First-principles data

| Compound | Space group | Method | Result |
|---|---|---|---|
| N5SiZr4 | R-3m | DFT (r2SCAN) | density 6.833 g/cm³; mean distance to the nearest neighbour 2.179 Å; lattice constant a 3.106 Å; lattice constant c 40.41 Å; mean distance from the Si site to its 6 nearest neighbours 2.044 Å |
| CsNa2RbSSe | Pm | hybrid DFT (HSE06) | density 3.353 g/cm³; mean distance to the nearest neighbour 3.090 Å |
| Au4Cu3Fe | Pmmm | DFT (r2SCAN) | density 14.56 g/cm³; mean distance to the nearest neighbour 2.681 Å; lattice constant a 2.781 Å; lattice constant b 4.606 Å; lattice constant c 9.205 Å; mean distance from the Fe site to its 12 nearest neighbours 2.807 Å |
| MoCo3 | P-6m2 | DFT (PBEsol) | density 9.644 g/cm³; mean distance to the nearest neighbour 2.472 Å; lattice constant a 2.581 Å; lattice constant c 8.142 Å; mean distance from the Mo site to its 12 nearest neighbours 2.596 Å |